DFT results

formula; symmetry; theory; remark; CaMgO4–SrMgO4 mixing energy (P21/c endmembers as reference) [meV per atom]
Ca1 Mg2 O8 Sr1; P-1; DFT-PBE; doubtful: it includes the strain energy of another functional's geometry; 2.648